Calculated properties

Crystal & Space group & Theory & Calculated least direct gap [eV] & Calculated band gap with spin-orbit coupling [eV] \\
\hline
CdNpO$_4$ & Cmmm, #65 & r2SCAN+U & 2.02 & 1.67 \\